Computed values

cubic TaHfW2 (Fm-3m) was studied in PET-MAD-S 1.6 (machine-learned potential) (remark: without LO-TO splitting), where its highest optical phonon frequency at Γ equals 176 cm-1.
tetragonal Hg4S3Se (P-4m2) was studied in MACE-MPA-0 (machine-learned potential) (remark: without LO-TO splitting), where its highest optical phonon frequency at Γ equals 239 cm-1.
UIrGa5 (P4/mmm) (+1% uniaxial strain along [100]) was studied in SevenNet-0 (machine-learned potential) (remark: without LO-TO splitting), where its highest optical phonon frequency at Γ equals 218 cm-1.
Within N12, RbSnBi (P63mc) (remark: without LO-TO splitting) is found to have a highest optical phonon frequency at Γ of 143 cm-1.
tetragonal ZnPd2In (P4/mmm) was studied in PBEsol (remark: without LO-TO splitting), where its highest optical phonon frequency at Γ equals 189 cm-1.
Sc2PdAl4Ge2 (I4/mmm) was studied in PET-OMat-S (machine-learned potential) (remark: without LO-TO splitting), where its highest optical phonon frequency at Γ equals 334 cm-1.
Within SevenNet-0 (machine-learned potential), Cu2CdSiSe4 (I-42m) (remark: without LO-TO splitting) is found to have a highest optical phonon frequency at Γ of 378 cm-1.
Within PET-MAD-S 1.6 (machine-learned potential), cubic LiTlGeF6 (F-43m) (remark: without LO-TO splitting) is found to have a highest optical phonon frequency at Γ of 581 cm-1.
Ba5SrLa2Zn8 (I4/mmm) was studied in PBEsol (remark: without LO-TO splitting), where its highest optical phonon frequency at Γ equals 124 cm-1.
Within PET-OMat-S (machine-learned potential), trigonal MgLaCu2Sb2 (P-3m1) (remark: without LO-TO splitting) is found to have a highest optical phonon frequency at Γ of 201 cm-1.
Within LDA, MnRuGe (P63/mmc) (remark: without LO-TO splitting) is found to have a highest optical phonon frequency at Γ of 285 cm-1.
Within SevenNet-l3i5 (machine-learned potential), tetragonal Ni9AuPb2 (P4/mmm) (remark: without LO-TO splitting) is found to have a highest optical phonon frequency at Γ of 234 cm-1.
Within PET-MAD-S 1.6 (machine-learned potential), RbK2Cu3Sb2 (R-3m) (remark: without LO-TO splitting) is found to have a highest optical phonon frequency at Γ of 251 cm-1.
CuAl3P2Te2 (P-4m2) was studied in MACE-MPA-0 (machine-learned potential) (remark: without LO-TO splitting), where its highest optical phonon frequency at Γ equals 378 cm-1.
Within SOGGA, trigonal Cd5HgSe4Te2 (P3m1) (remark: without LO-TO splitting) is found to have a highest optical phonon frequency at Γ of 193 cm-1.
Within LDA, monoclinic Sr2CdO2I2 (C2/m) (remark: without LO-TO splitting) is found to have a highest optical phonon frequency at Γ of 557 cm-1.
Within PET-OMat-S (machine-learned potential), hexagonal PtZn2Sn (P63/mmc) (remark: without LO-TO splitting) is found to have a highest optical phonon frequency at Γ of 192 cm-1.
tetragonal Hg2PoTe (P4/mmm) was studied in PET-MAD-S 1.6 (machine-learned potential) (remark: without LO-TO splitting), where its highest optical phonon frequency at Γ equals 112 cm-1.
Within PET-OMat-S (machine-learned potential), tetragonal Sc5PtAu4 (P4/mmm) (remark: without LO-TO splitting) is found to have a highest optical phonon frequency at Γ of 243 cm-1.
CrVZrN3 (P3m1) was studied in PBEsol (remark: without LO-TO splitting), where its highest optical phonon frequency at Γ equals 600 cm-1.
tetragonal TiFePd2 (I4/mmm) was studied in EAM (force field) (remark: without LO-TO splitting), where its highest optical phonon frequency at Γ equals 279 cm-1.
hexagonal SrCuGa (P63/mmc) was studied in vdW-DF-C09 (remark: without LO-TO splitting), where its highest optical phonon frequency at Γ equals 188 cm-1.
tetragonal YFeIn5 (P4/mmm) was studied in PET-OMat-S (machine-learned potential) (remark: not the ground state; without LO-TO splitting), where its highest optical phonon frequency at Γ equals 196 cm-1.
Within r2SCAN, tetragonal InMnGe (P4/nmm) (remark: doubtful; without LO-TO splitting) is found to have a highest optical phonon frequency at Γ of 216 cm-1.